DFT results

formula; symmetry; method; energy relative to the P212121 phase [meV per atom]
CsSb (cesium monoantimonide); P6_3/mmc, #194; PET-OMat-S (machine-learned potential); 817.7
tetragonal stannous fluoride; -; MACE-MPA-0 (machine-learned potential); 0.00